At the r2SCAN on HSE06 geometries level, Fe on Ga's site next to Li on Ga's site in wurtzite GaN [P63mc] (charge 0, spin 5/2, about C1 symmetry, nucleus: N with 3 Ga at 1.94 to 1.96 Å and 1 Li at 2.30 Å, 3.84 Å from the atom with the most spin) (remark: the ground state is unsure; may be spin-contaminated) shows a ¹⁴N nuclear quadrupole coupling constant of 3.59 MHz and a net spin within the atom's Voronoi cell of 0.692 electrons.
According to r2SCAN on HSE06 geometries, a pair made of an O-for-N substitution and a missing B atom (O_N–v_B) in h-BN (at the measured lattice, charge 0, spin 1, about C2v symmetry, nucleus: N with 3 B at 1.44 to 1.45 Å, 2.37 Å from the atom with the most spin, mean of 2 alike) has a ¹⁴N nuclear quadrupole coupling constant of -0.27 MHz and a net spin within the atom's Voronoi cell of 0.047 electrons.
According to DD-PBE0 on HSE06 geometries, a pair made of a Ta-for-Hf substitution and an interstitial N atom (Ta_Hf–N_i) in baddeleyite-type HfO2 (charge -3, spin 1/2, about C1 symmetry, nucleus: N with 1 Ta at 2.10 Å, 3 Hf at 2.12 to 2.23 Å and 1 O at 2.38 Å, part of the defect, 2.1 Å from the atom with the most spin) (remark: the sign means little, as η is near 1) has a ¹⁴N nuclear quadrupole coupling constant of -0.63 MHz.
At the DFT-HSE06 level, a pair made of a Ga-for-Al substitution and a Ge-for-Al substitution (Ga_Al–Ge_Al) in AlN (charge 0, spin 1/2, about Cs symmetry, nucleus: N with 4 Al at 1.88 to 1.89 Å, 4.8 Å from the atom with the most spin) (remark: this charge is never the stable one) shows a ¹⁴N nuclear quadrupole coupling constant of -0.15 MHz, an electric field gradient asymmetry parameter of 0.85, a net spin within the atom's Voronoi cell of 0.010 electrons, a s contribution to the site's PAW-sphere spin magnetisation of 0.003 electrons and an integrated p spin density inside the atomic PAW sphere of 0.004 electrons.
At the r2SCAN on HSE06 geometries level, a pair made of a N-for-O substitution and a missing Al atom (N_O–v_Al) in theta-Al2O3 (charge +1, spin 1/2, on the Al site with 4 O at a mean 1.77 Å and the O site with 3 Al at a mean 1.83 Å, about C1 symmetry, nucleus: N with 1 O at 1.20 Å, part of the defect and with the most spin) shows a ¹⁴N nuclear quadrupole coupling constant of 6.24 MHz and a net spin within the atom's Voronoi cell of 0.717 electrons.